Simulation summary

formula & space group & system & method & surface energy per unit area [J/m2] \\
\hline
(001) ZrVAl surface & Imma, No. 74 & outermost layer a half layer of V, subsurface Zr & r²SCAN & 2.11 \\
(001) Sc$_{4}$PSe$_{2}$S surface & P2/m, No. 10 & outermost layer a half layer of Se, subsurface 2 Sc & r²SCAN & 1.15 \\
(001) TmNiGe surface & Pnma, No. 62 & outermost layer Tm, subsurface NiGe & r²SCAN & 1.95 \\
(110) ScGa$_{2}$ surface & Cmmm, No. 65 & outermost layer a half layer of Ga, subsurface Ga and Sc & r²SCAN & 1.35 \\
Zr2Ni7 & C2/m & (110) surface, ending in half a plane of Ni over Zr, Ni and Ni & r²SCAN & 2.48 \\
(110) columbite-type calcium metaniobate surface & - & outermost layer O, subsurface O and Nb & r²SCAN & 1.03 \\
(211) SrTe$_{3}$O$_{8}$ surface & P4$_{2}$/m, No. 84 & outermost layer a half layer of O, subsurface Te (out of TeO), O (out of TeO), a half layer of O and SrO & r²SCAN & 0.70 \\
(001) Tb$_{4}$Fe$_{3}$B$_{6}$ surface & C2/m, No. 12 & outermost layer a half layer of Fe, subsurface 2 Tb & r²SCAN & 1.08 \\
vanadium(III) sulfide (V$_{2}$S$_{3}$) & P$\bar{1}$, No. 2 & (11$\bar{1}$) face, outermost layer 3 S, subsurface 4 V & r²SCAN & 0.63 \\
Co-åkermanite (Ca$_{2}$CoSi$_{2}$O$_{7}$) & - & (110) face, outermost layer a half layer of Co, subsurface 2 O & r²SCAN+U & 1.16 \\
(010) HgZnS$_{2}$ surface & Pmc2$_{1}$, No. 26 & outermost layer HgS, subsurface Zn & r²SCAN & 0.26 \\
(001) Sb$_{2}$S$_{6}$O$_{21}$ surface & P$\bar{1}$, No. 2 & outermost layer O, subsurface O and S & r²SCAN+rVV10 & 0.18 \\